We ran PET-OMat-S (machine-learned potential) on LiRuC2O6 (space group R-3) and found that its elastic constant C44 is 28.03 GPa, its Poisson's ratio (Hill average) is 0.243, its longitudinal speed of sound in a polycrystal is 6.017 km/s, its transverse speed of sound in a polycrystal is 3.507 km/s and its elastic Debye temperature is 545.3 K.

We ran SevenNet-l3i5 (machine-learned potential) on MnPd2Co (space group I4/mmm) and found that its elastic constant C44 is 77.88 GPa, its Poisson's ratio (Hill average) is 0.272, its longitudinal speed of sound in a polycrystal is 4.552 km/s, its transverse speed of sound in a polycrystal is 2.546 km/s and its elastic Debye temperature is 349.6 K.

We ran PET-OMat-S (machine-learned potential) on TaNbW4Mo2 (space group P-4m2) and found that its elastic constant C44 is 94.23 GPa, its Poisson's ratio (Hill average) is 0.321, its longitudinal speed of sound in a polycrystal is 5.134 km/s, its transverse speed of sound in a polycrystal is 2.637 km/s and its elastic Debye temperature is 345.5 K.

We ran MACE-MPA-0+D3(BJ) (machine-learned potential) on NaMgSbCl6 (space group P312) and found that its elastic constant C44 is 10.16 GPa, its Poisson's ratio (Hill average) is 0.298, its longitudinal speed of sound in a polycrystal is 3.748 km/s, its transverse speed of sound in a polycrystal is 2.012 km/s and its elastic Debye temperature is 226.6 K.

We ran PET-OMat-S (machine-learned potential) on TiCr6Ge6 (space group P6/mmm) and found that its elastic constant C44 is 100.6 GPa, its Poisson's ratio (Hill average) is 0.247, its longitudinal speed of sound in a polycrystal is 6.331 km/s, its transverse speed of sound in a polycrystal is 3.667 km/s and its elastic Debye temperature is 505.3 K.

We ran EAM (force field) on Cu5Co3PtNi (space group P4mm) and found that its elastic constant C44 is 90.10 GPa, its Poisson's ratio (Hill average) is 0.327, its longitudinal speed of sound in a polycrystal is 4.666 km/s, its transverse speed of sound in a polycrystal is 2.366 km/s and its elastic Debye temperature is 348.0 K.

When VMoP2 (space group P63/mmc) (on the lattice of MnMoP2) is calculated with PET-OMat-S (machine-learned potential), the elastic constant C44 is 217.3 GPa, the Poisson's ratio (Hill average) is 0.278, the longitudinal speed of sound in a polycrystal is 7.433 km/s, the transverse speed of sound in a polycrystal is 4.123 km/s and the elastic Debye temperature is 573.7 K.

We ran PET-OMat-S (machine-learned potential) on Co7Pd2 (space group P-62m) and found that its elastic constant C44 is 27.50 GPa, its Poisson's ratio (Hill average) is 0.379, its longitudinal speed of sound in a polycrystal is 4.874 km/s, its transverse speed of sound in a polycrystal is 2.152 km/s and its elastic Debye temperature is 314.9 K.

We ran SevenNet-0 (machine-learned potential) on BaCaSbBr (space group R-3m) and found that its elastic constant C44 is 15.32 GPa, its Poisson's ratio (Hill average) is 0.363, its longitudinal speed of sound in a polycrystal is 3.216 km/s, its transverse speed of sound in a polycrystal is 1.492 km/s and its elastic Debye temperature is 147.2 K.

We ran PET-OMAD-S (machine-learned potential) on Al2SbBi (space group P-4m2) and found that its elastic constant C44 is 33.45 GPa, its Poisson's ratio (Hill average) is 0.263, its longitudinal speed of sound in a polycrystal is 3.960 km/s, its transverse speed of sound in a polycrystal is 2.244 km/s and its elastic Debye temperature is 237.8 K.

We ran r2SCAN on Sc3Al (space group Pm-3m) (on the lattice of Sc3Sn) and found that its elastic constant C44 is 48.69 GPa, its Poisson's ratio (Hill average) is 0.203, its longitudinal speed of sound in a polycrystal is 5.997 km/s, its transverse speed of sound in a polycrystal is 3.660 km/s and its elastic Debye temperature is 423.6 K.

When Sc5Co4Cu (space group P4/mmm) is calculated with SevenNet-0 (machine-learned potential), the elastic constant C44 is 34.29 GPa, the Poisson's ratio (Hill average) is 0.381, the longitudinal speed of sound in a polycrystal is 5.546 km/s, the transverse speed of sound in a polycrystal is 2.436 km/s and the elastic Debye temperature is 327.8 K.